First-principles data

orthorhombic La2MnCoSiGe (Pmm2), 1 + 1 superlattice
functional: DFT-PBEsol
mass per unit volume: 6.949 g/cc
average nearest-neighbor distance ⟨d_NN⟩: 2.563 Å
lattice constant a: 4.103 Å
b-axis lattice constant: 4.105 Å
unit-cell parameter c: 6.986 Å
mean interatomic distance between silicon and its 4 nearest neighbouring atoms: 2.332 Å